monoclinic ZrO2 (space group P21/c), Hf on Zr's site next to Si on Zr's site, charge 0
functional: r2SCAN
remark: such values missed their lab check, which had only other elements
Zr 3d EB(defective) − EB(pristine) in the initial-state picture for an atom 4.0 Å from the defect centre: 0.14 eV
Zr 3d EB(defective) − EB(pristine) in the initial-state picture for an atom 4.4 Å from the defect centre: 0.03 eV
Zr 3d EB(defective) − EB(pristine) in the initial-state picture for an atom 4.6 Å from the defect centre: 0.41 eV

amorphous ternary oxide containing indium and zinc in a mole ratio of 1 to 2, O atom (neighbours Zn at 1.96 Å (which has 4 O), Zn at 2.00 Å (4 O), Zn at 2.12 Å (5 O), In at 2.23 Å (6 O)), quenched sample no. 4, free of defects, convolved with a 1 eV broadening function, energies calibrated on the observed peak of ZnO
functional: LAK with a full core hole on r2SCAN geometries
remark: such values missed their lab check; a learned potential made the glass
leading-edge position of the O K-edge XAS at σ_abs = 0.25 Mb: 531.99 eV
O K-edge XAS intensity-weighted average energy (IWAE, 528–548 eV): 538.21 eV
position of the 1st of 2 absorption peaks at the O K edge: 533.9 eV
O K-edge NEXAFS peak energy (2nd peak out of 2): 538.0 eV

clean Ta(110) single-crystal surface, ordered monolayer of the phosphonic acid C11H25O3P (R-PO(OH)2 → RPO3H* + ½ H2, R = undecyl), surface density 4.35 molecules per nm², 1 in each cell
functional: rev-vdW-DF2
remark: this kind of calculation missed its lab check; such tilts were far too large
tail tilt angle θ from the surface normal: 37 deg

perovskite BaTiO3 with 4 Ba replaced by La and 4 Ti by Al in a supercell of 8 formula units, single quasi-random supercell, zero stress
functional: PBEsol
remark: not checked against measurements
formation energy relative to 0.5 perovskite BaTiO3 + 0.5 perovskite LaAlO3: 155.1 meV per formula unit

bare W(110), Cl atom (in ClOW; bonded to W, and to W of the surface) of reacted WOCl4 (split into ClOW (on W) and 3 × Cl (on W)), coverage 0.88 per nm²
functional: RPBE ΔSCF on r2SCAN+rVV10 geometries
remark: not checked against measurements; other products may be lower
Cl 2p3/2 binding energy shift relative to Cl bonded to W in gas-phase WOCl4 (work function of the adsorbate-free surface added): -2.17 eV

Na_Ru in a-Ru50Ti50, site-averaged
functional: PBEsol on r2SCAN geometries
remark: the same calculation in r2SCAN missed its lab check; a learned potential made the glass; some hops end in hardly any well; only 1 site gave a value; sites were chosen for an easy hop of the host's atom
difference in vacancy-mediated diffusion activation energy from Ru self-diffusion, taken as barrier difference less vacancy binding energy: -0.76 eV

pristine (001) facet of C54-type TiSi2, C atom (bonded to 2 H, and to 2 Si and Ti of the surface) of intact adsorbed CH2, surface concentration Γ = 0.64 nm⁻²
functional: PBEsol ΔSCF on r2SCAN+rVV10 geometries
remark: its lab check passed, but had no case like this; the thin slab distorts; the surface is metastable, as it has a lower form
C 1s binding energy (referenced to the Fermi level, calibrated to one measured line): 284.47 eV

h-BN (space group P63/mmc), C on B's site next to C on N's site, at the measured lattice, charge -1, spin 1/2, about C2v symmetry, nucleus: B with 3 N at 1.42 to 1.45 Å, 4.35 Å from the atom with the most spin, mean of 2 alike
functional: r2SCAN on HSE06 geometries
e²qQ/h for ¹¹B: 3.64 MHz
N↑ − N↓ in the atom's Voronoi cell: 0.019 electrons